Y$_2$Mo$_3$O$_{12}$ in C2/c by DFT (r2SCAN) => mean Bader atomic volume of yttrium 12.2 Å^3, mean Bader atomic volume of molybdenum 9.6 Å^3, mean Bader atomic volume of oxygen 14.3 Å^3
La2SbS in R-3m by r2SCAN+rVV10 => mean Bader atomic volume of lanthanum 23.7 Å^3, mean Bader atomic volume of antimony 41.8 Å^3, mean Bader atomic volume of sulfur 30.2 Å^3
VMnNi$_2$ in P4/mmm by DFT (r2SCAN) => mean Bader atomic volume of vanadium 9.9 Å^3, mean Bader atomic volume of manganese 11.3 Å^3, mean Bader atomic volume of nickel 12.8 Å^3
MgNbIr$_2$ in P4/mmm by DFT (r2SCAN) => mean Bader atomic volume of magnesium 5.0 Å^3, mean Bader atomic volume of niobium 11.8 Å^3, mean Bader atomic volume of iridium 22.7 Å^3